First-principles data

Compound; Case; Functional; Remark; Result
Si3N4 (amorphous, surface NH2: 4.3 nm⁻², surface NH: 4.3 nm⁻²); gain peak (mostly the antisymmetric deformation of CH3 bonded to N) in the infrared difference spectrum (after less before, reacting groups only, field normal to the surface, 20 cm-1 line width) of the step N-H* + Hf(NMe2)4 → N-Hf(NMe2)3* + HNMe2, computational cell 1.2 nm² in area; r²SCAN+rVV10; "such values missed their lab check in r2SCAN+rVV10; one small patch, and a learned potential made the glass; the product may have lower forms"; harmonic normal-mode frequency 1504 cm⁻¹
N diffusion along the coincidence interface of Ru(0001) with TiN(001); matched at 16:11 surface cells, rotated by 4.3°, TiN strained by 3.1% and -0.2%; DFT-PBEsol; "the same calculation in r2SCAN missed its lab check; an idealized interface"; "Ea along [2-1-10], with any defect formation energy included 1.37 eV; Ea along [01-10], with any defect formation energy included 1.37 eV; activation energy in the easiest direction minus the bulk value 0.30 eV; ΔQ + E_seg for the direction of lowest activation energy, with ΔQ = Qgb − Q_bulk -0.81 eV"
the reaction Ru(cymene)(tmm)* → Ru(CH2C(CH)CH2)(cymene)* + H* on Ru(0001) precovered with 1.9 tmm per nm²; 1.59 nm² cell, cymene: p-cymene, tmm: trimethylenemethane; RPBE//rev-vdW-DF2; "the barrier may be too low, as DFT didn't follow the whole path; any barrier to entering the layer is left out"; TS energy vs. gas-phase reactant 2.39 eV
amorphous In-Ga-O with In:Ga = 3:1; "Ga atom (with a share of the trapped electrons; neighbours O at 1.86, 1.88 and 1.89 Å; nearest metal In at 2.74 Å; 1.31 Å from the defect) at an O vacancy with one H 3.6 Å away (charge -1; as H on metal; the missing O was bonded to 3 In and 1 Ga; the metals nearest to the vacant site are Ga at 1.3 Å, In at 1.7 Å, In at 2.6 Å, In at 2.6 Å and In at 3.7 Å)"; r²SCAN ΔSCF; "not checked against measurements; a learned potential made the glass; metals trap two of the electrons, and in HSE06 such forms are almost never as stable as charge +1; without the cell's charged background, about 0.2 eV higher per unit of positive charge"; Ga 2p chemical shift in binding energy, referenced to the average of all Ga sites in the defect-free film -0.11 eV